Calculated properties

With r2SCAN+rVV10, we obtain for the etch step *Hf + *OH + HCl(g) → *Hf-Cl + H2O(g) (HCl turning OH into H2O) on hydroxylated HfO2(-111) in the monoclinic phase, with terminal OH at 2.3 per nm², bridging OH at 2.3 per nm² and H2O at 2.3 per nm² (surface unit cell of 1.31 nm²) a bond length of the newly formed Hf–Cl bond in the product state of 2.58 Å.